Computed values

| Formula | Symmetry | Case | Theory | Remark | Result |
|---|---|---|---|---|---|
| sapphire (Al2O3) | - | Cl atom occupying an O lattice site next to a Si atom occupying an Al lattice site, charge 0, atom: Cl with 3 Al at 2.12 to 2.21 Å and 5 O at 2.64 to 2.70 Å, part of the defect | PBEsol ΔSCF on r²SCAN geometries | such values missed their lab check, which had only other elements | Cl 2p BE shift referenced to the chlorine-on-oxygen defect with charge +1 -1.15 eV |
| β-Ga2O3 | C2/m | C on O's site next to Cl on O's site, charge -1, on the O site with 4 Ga at 1.87 to 2.07 Å and the O site with 3 Ga at 1.84 to 1.94 Å, atom: Cl with 3 Ga at 2.20 to 2.50 Å and 2 O at 2.79 Å, part of the defect | HSE06 ΔSCF on r²SCAN geometries | such values missed their lab check, which had only other elements | Cl 2p BE shift referenced to the chlorine-on-oxygen defect with charge +1 -1.29 eV |
| 4H-CSi | #186 | C-on-Si antisite defect next to a Cl atom occupying a C lattice site, 4H polytype, charge +1, on the C site with 4 Si at 1.88 to 1.90 Å and the Si site with 4 C at 1.88 to 1.89 Å, atom: Cl with 3 Si at 2.24 Å and 1 C at 2.65 Å, part of the defect | PBEsol ΔSCF on r²SCAN geometries | such values missed their lab check, which had only other elements | Cl 2p BE shift referenced to the chlorine-on-carbon defect with charge +3 -1.25 eV |